Computed values

Ac2BiHO [I-4m2] by r2SCAN -> real part of the dielectric function at 633 nm 15, imaginary part of the relative permittivity at 633 nm 5.0
antimony(III) oxide fluoride [P2_1/c, No. 14] by r2SCAN+rVV10 -> distance to the convex hull 25 meV per atom, cohesive energy of the solid 4.10 eV/atom, mass density 5.71 g/cm³, DFT+SOC formation energy -1.905 eV/atom
PdCeI6 [P-31m, No. 162] by r2SCAN+rVV10 -> NN Pd–I separation 2.84 angstrom, NN Ce–I separation 3.01 angstrom
AlFe3Y2 [P6_3/mmc, No. 194] by r2SCAN -> Y 4d contribution to N(E_F) in states per eV per Y atom 0.54, Fe 3d contribution to N(E_F) in states per eV per Fe atom 0.61, Al 3p contribution to N(E_F) in states per eV per Al atom 0.41
NbV3W [C2/m] by r2SCAN -> DOS at E_F with SOC 1.21 per eV per atom, spin-orbit-corrected cohesive energy E_coh 5.56 eV/atom
Ca2GaNbO6 [P21/c] by r2SCAN -> mean Ca Bader volume 11.4 Å³, mean Ga Bader volume 6.8 Å³, mean Nb Bader volume 8.7 Å³, mean O Bader volume 12.7 Å³
AlCrRh2 [P4/mmm, No. 123] by r2SCAN -> resistivity × MFP, worst axis 17.3 ×10⁻¹⁶ Ω m²
Au2MgCa3 [Immm, No. 71] by r2SCAN -> mean Ca Bader volume 15.8 Å³, mean Mg Bader volume 19.3 Å³, mean Au Bader volume 45.9 Å³